Computed values

According to HSE06 on r²SCAN geometries, a Ga atom (bonded to 4 O at 1.84 to 1.91 Å) in amorphous InGaZnO4 of low density (4.75 g/cm³) (defect-free, quenched sample 3) (remark: such values missed their lab check; a learned potential made the glass) has a ⁷¹Ga quadrupole coupling constant (C_Q) of 21.8 MHz.